Computed values

Hf3CN2 (P6322), point defect Se(N) (site 1 of 2), 25% Se
functional: PBEsol
DOS near EF (about ±0.4 eV): 0.245 states/eV per atom

BiAsF10 (P4/m)
functional: PBE+D3(BJ)
computed band gap: 2.4 eV

GaAl5PAs5 (P3m1), neutral point defect Vac(Al) (site 5 of 5), 36-atom cell
functional: r2SCAN
DOS near EF (about ±0.4 eV): 0.321 states/eV per atom

gallium antimonide (GaSb), (11-20) film, about 8 Å thick
functional: PBE
CBM depth below vacuum: 3.8 eV